First-principles data

At the DFT (r2SCAN) level, orthorhombic Ir2 Te2 Zr7 (Imm2) shows an atomic volume of 22.2 Å³ per atom.
According to r²SCAN+rVV10, monoclinic Ac2 Cs3 Se6 Tb1 (C2/m) has an atomic volume of 36.1 Å³ per atom.
At the r²SCAN+rVV10 level, orthorhombic Al1 Sc1 Sr2 Te5 (Cmc2₁) shows an atomic volume of 31.9 Å³ per atom.
According to r²SCAN+rVV10, tetragonal Ba2 Bi2 Ca2 O1 (I4/mmm) has an atomic volume of 31.0 Å³ per atom.
At the r²SCAN+U level, cubic Lu1 O4 Pu2 (Fd-3m) shows an atomic volume of 16.7 Å³ per atom.
According to DFT (r2SCAN), monoclinic Au4 In3 Sn3 (Cm) has an atomic volume of 23.6 Å³ per atom.
At the DFT (r2SCAN) level, hexagonal Ca1 Ga6 Sc2 (P6/mmm) shows an atomic volume of 18.7 Å³ per atom.
At the DFT (r2SCAN) level, monoclinic Ag4 Pd2 Sc3 (C2/c) shows an atomic volume of 17.9 Å³ per atom.
According to DFT (r2SCAN), monoclinic Ba3 Ca1 Ga4 (C2/m) has an atomic volume of 36.7 Å³ per atom.
According to DFT (r2SCAN), tetragonal Ag2 La1 Zn2 (I4/mmm) has an atomic volume of 21.2 Å³ per atom.
According to r²SCAN+rVV10, orthorhombic Bi1 Cl2 F1 (Immm) has an atomic volume of 25.3 Å³ per atom.
According to DFT (r2SCAN), tetragonal Al2 Ni1 Pt1 (P4/mmm) has an atomic volume of 13.1 Å³ per atom.